Ni3Cu in R-3m was studied in PBEsol, where its electron-phonon coupling strength in the minority spin channel equals 0.25 and its electron–phonon transport coupling constant λ_tr for minority-spin carriers equals 0.29. Within r2SCAN+rVV10, KSnC2O4F in P2_1/c is found to have an RMS atomic displacement (F, a axis, 298 K) of 0.138 Å, an rms vibrational amplitude of F in the b direction at 298 K of 0.180 Å and a F c-axis RMS displacement at 298 K of 0.150 Å.